| Crystal | Method | Formation energy [eV/atom] |
|---|---|---|
| chalcopyrite MgSnAs$_2$ | HSEsol | -0.4 |